Simulation summary

With VASP (HSE06), we obtain for ⅔ H + ⅓ Cl on Si(111) at −3% strain an EA of 4.43 eV.
Calculations on a silicon (111) surface strained by −1.5% with hydrogen on two thirds of its sites and SH on the rest with our DFT code (r2SCAN) yield an EA of 4.25 eV.
Calculations on ⅓ CH3 + ⅓ H + ⅓ OLi on diamond (111) with VASP (HSE06) yield an EA of -2.90 eV.
With HSE06 hybrid DFT, we obtain for a silicon (111) surface strained by −1% with hydrogen on two thirds of its sites and SiH3 on the rest an EA of 3.89 eV.